[RPA@r2SCAN] CsNaInBi (R3m) (remark: doubtful: it includes the strain energy of another functional's geometry): energy of formation = -0.32 eV per atom
[PBEsol] Sb7AlN4P4 (P3m1): energy of formation = 0.29 eV per atom
[LDA] CeNiMg3Al (Cmcm) (remark: doubtful: it includes the strain energy of another functional's geometry): energy of formation = -0.08 eV per atom
[rVV10] C20H28Se4 (P-1): energy of formation = -0.07 eV per atom